Simulation summary

PBE0-D3(BJ) gives gaseous P(OSiMe3)3 a d_min(P-O), central atom to ligand of 1.605 Å, a longest center-to-ligand P-O distance of 1.622 Å, an IAO charge on the central P of 1.26 e and a net Bader charge on the P center of 2.32 e.

rev-vdW-DF2 gives CCHC(C)CHCCHC* → CHCCHC(C)CHC* + C* on Ru(10-11) (remark: this method missed its lab check) an intrinsic activation energy of the surface step, from the adsorbed reactant of 1.17 eV.